Calculated properties

Calculations on SnNbF6 (P-1) with r2SCAN+rVV10 (remark: the magnetic order is undecided) yield a magnetization M of 0.12 μB/atom.
With r2SCAN+U, we obtain for CuBe2O3 (P4_2/mmc) a magnetization M of 0.00 μB/atom.
Calculations on LuMgTiH7 (P-3) with r2SCAN+rVV10 (remark: the magnetic order is undecided) yield a magnetization M of 0.05 μB/atom.
Calculations on LaTa2NbN6 (I-4m2) with r2SCAN yield a magnetization M of 0.00 μB/atom.
Calculations on CuMoO3 (C2/c) with r2SCAN+rVV10 yield a magnetization M of 0.00 μB/atom.
With r2SCAN, we obtain for Ti3WN6 (Fdd2) a magnetization M of 0.00 μB/atom.
Calculations on Ag2GaBO4 (P1) with r2SCAN yield a magnetization M of 0.00 μB/atom.
Calculations on Sr2ZnI6 (Pc) with r2SCAN yield a magnetization M of 0.00 μB/atom.
Calculations on MgPt4Hg3 (I4/mmm) with r2SCAN yield a magnetization M of 0.00 μB/atom.
Calculations on Ta3Bi5 (P-3m1) with r2SCAN+rVV10 yield a magnetization M of 0.00 μB/atom.
Calculations on LiScAuAl (F-43m) with r2SCAN yield a magnetization M of 0.00 μB/atom.
With r2SCAN, we obtain for Ba7Ir6O19 (C2/m) a magnetization M of 0.00 μB/atom.
Calculations on MnTi2GeO6 (P-1) with r2SCAN+U yield a magnetization M of 0.00 μB/atom.
With r2SCAN+rVV10, we obtain for lithium indium telluride (P-4m2) a magnetization M of 0.00 μB/atom.
With r2SCAN, we obtain for InThMo2N5 (P4/mmm) (remark: the magnetic order is undecided) a magnetization M of 0.00 μB/atom.
With r2SCAN, we obtain for Mg2TaO4 (Pmma) a magnetization M of 0.00 μB/atom.